{"formula": "CoNi2B", "sg": "P1, triclinic", "xc": "PET-OMat-S (machine-learned potential)", "remark": "doubtful: the cells may differ in a second way, such as a distortion that only some of them made, so their differences needn't come from the stated change", "mixing energy relative to Ni3B and Co3B in the I-42m structure [meV atom⁻¹]": 36.70}